* chalcopyrite ZnSiSb2: r2SCAN+rVV10 density 5.15 g/cm³, energy above competing phases 42 meV/atom, cohesive energy 3.01 eV/atom
* Mg2Rh3Sn in Cmmm: DFT-r2SCAN density 8.60 g/cm³, energy above competing phases 40 meV/atom, cohesive energy 4.46 eV/atom, states at Fermi level 0.26 per eV per atom